Computed values

Tl3BiF6 (R3) by r2SCAN+rVV10 => mass density 7.91 g/cc, energy above the convex hull of competing phases 40 meV/atom, crystal binding energy relative to isolated atoms 3.67 eV per atom
BaCuBr3 (Cc) by r2SCAN+rVV10 => mass density 4.93 g/cc, energy above the convex hull of competing phases 51 meV/atom, crystal binding energy relative to isolated atoms 3.79 eV per atom
RhAsSe (P213) by DFT-r2SCAN => mass density 8.02 g/cc, energy above the convex hull of competing phases 10 meV/atom, crystal binding energy relative to isolated atoms 4.28 eV per atom [experiment: RhAsSe (pyrite-type derivative): density 8.16 g/cm³ (298 K, X-ray density)]
Mo2CoB2 (P4/mbm) by DFT-r2SCAN => mass density 8.78 g/cc, energy above the convex hull of competing phases 78 meV/atom, crystal binding energy relative to isolated atoms 6.06 eV per atom, D(E_F) 0.52 per eV per atom
BaMg2Ag2 (I4/mmm) by DFT-r2SCAN => mass density 5.01 g/cc, energy above the convex hull of competing phases 14 meV/atom, crystal binding energy relative to isolated atoms 2.45 eV per atom, D(E_F) 0.50 per eV per atom
Rb2At6IBr (P1) by r2SCAN+rVV10 => mass density 5.87 g/cc
BiScNb2O8 (C2) by DFT-r2SCAN => mass density 6.50 g/cc, crystal binding energy relative to isolated atoms 6.27 eV per atom
HoVO4 (I41/a) by DFT-r2SCAN => mass density 6.68 g/cc, energy above the convex hull of competing phases 22 meV/atom
CaBiO2I (I4mm) by r2SCAN+rVV10 => mass density 6.44 g/cc, energy above the convex hull of competing phases 11 meV/atom, crystal binding energy relative to isolated atoms 4.42 eV per atom
ScNbN2 (P63/mmc) by r2SCAN+rVV10 => mass density 6.41 g/cc, energy above the convex hull of competing phases -111 meV/atom, crystal binding energy relative to isolated atoms 7.10 eV per atom
ZrCu2Cd (Fm-3m) by DFT-r2SCAN => mass density 8.58 g/cc, crystal binding energy relative to isolated atoms 3.81 eV per atom, D(E_F) 0.33 per eV per atom
Ba4Ti3Si3O16 (Cm) by DFT-r2SCAN => mass density 4.36 g/cc, energy above the convex hull of competing phases 24 meV/atom, crystal binding energy relative to isolated atoms 6.43 eV per atom